- diamond cubic elemental silicon, substitutional yttrium, net spin 1 μB at charge 0 and 0 μB at charge -1: r2SCAN + one-dimensional multiphonon theory with HSE06 coupling (remark: from an extrapolated curve; such values missed their lab check badly, and real capture can be far faster) direct multiphonon capture cross-section at 300 K (electron capture at charge 0) 2.8e-16 cm²
- 4H-carborundum, beryllium replacing silicon, on the hexagonal site of Si, net spin 1 μB at charge -1 and 0 μB at charge -2: HISS + one-dimensional multiphonon theory with HSE06 coupling (remark: from an extrapolated curve; near or past the s-wave limit, so it only shows fast capture; such values missed their lab check badly, and real capture can be far faster) direct multiphonon capture cross-section at 300 K (hole capture at charge -2) 3.1e-14 cm²
- o-hafnium dioxide (Pca2₁), oxygen-site vacancy, on the O site with 4 Hf neighbours at a mean 2.18 Å, net spin 1 μB at charge +1 and 0 μB at charge 0, in a metastable form at charge +1: HISS + one-dimensional multiphonon theory with HSE06 coupling (remark: other routes probably dominate; depends on where the coupling is taken; such values missed their lab check badly, and real capture can be far faster) direct multiphonon capture cross-section at 300 K (electron capture at charge +1) 1.6e-18 cm²
- monoclinic gallia, oxygen divacancy, on the O site with 3 Ga neighbours at a mean 1.87 Å and the O site with 3 Ga neighbours at a mean 1.87 Å, net spin 1 μB at charge +1 and 0 μB at charge 0, in a metastable form at charge +1: r2SCAN + one-dimensional multiphonon theory with HSE06 coupling (remark: one charge is never the lowest (negative U); the host also self-traps holes; depends on where the coupling is taken; such values missed their lab check badly, and real capture can be far faster) direct multiphonon capture cross-section at 300 K (hole capture at charge 0) 1.8e-15 cm²
- α-quartz silicon dioxide, gold replacing silicon, net spin 1 μB at charge 0 and 0 μB at charge -1: HSE06 + one-dimensional multiphonon theory (remark: the carrier changes its orbital on the way; from an extrapolated curve; other routes probably dominate; depends on where the coupling is taken; such values missed their lab check badly, and real capture can be far faster) direct multiphonon capture cross-section at 300 K (hole capture at charge -1) 3.1e-16 cm², direct multiphonon capture cross-section at 150 K (hole capture at charge -1) 2.6e-16 cm², direct multiphonon capture cross-section at 450 K (hole capture at charge -1) 5.2e-16 cm², direct multiphonon capture coefficient at 300 K (hole capture at charge -1) 1.7e-09 cm³/s, activation energy of the capture cross-section near 300 K (hole capture at charge -1) 0.02 eV
- wurtzite gallium(III) nitride (P6₃mc), interstitial iridium, net spin 1 μB at charge +2 and 0 μB at charge +1: HSE06 + one-dimensional multiphonon theory (remark: one charge is never the lowest (negative U); other routes probably dominate; depends on where the coupling is taken; such values missed their lab check badly, and real capture can be far faster) direct multiphonon capture cross-section at 300 K (hole capture at charge +1) 9.2e-20 cm², direct multiphonon capture cross-section at 150 K (hole capture at charge +1) 1.5e-20 cm², direct multiphonon capture cross-section at 450 K (hole capture at charge +1) 2.4e-19 cm², direct multiphonon capture coefficient at 300 K (hole capture at charge +1) 9.3e-13 cm³/s, activation energy of the capture cross-section near 300 K (hole capture at charge +1) 0.06 eV
- bixbyite In2O3 (Ia-3), Sc on In's site, on the In site with 6 O neighbours at a mean 2.19 Å, net spin 1 μB at charge +1 and 0 μB at charge 0: DD-r2SCAN + one-dimensional multiphonon theory with HSE06 coupling (remark: other routes probably dominate; such values missed their lab check badly, and real capture can be far faster) direct multiphonon capture cross-section at 300 K (electron capture at charge +1) 7.3e-21 cm²
- beta-trisilicon tetranitride, silicon antisite on the nitrogen site paired with a nitrogen-site vacancy, on the N site with 3 Si neighbours at a mean 1.73 Å and the N site with 3 Si neighbours at a mean 1.74 Å, net spin 0 μB at charge +2 and 1 μB at charge +1, in a metastable form at charge +2: r2SCAN + one-dimensional multiphonon theory with HSE06 coupling (remark: depends on where the coupling is taken; such values missed their lab check badly, and real capture can be far faster) direct multiphonon capture cross-section at 300 K (hole capture at charge +1) 1.2e-18 cm²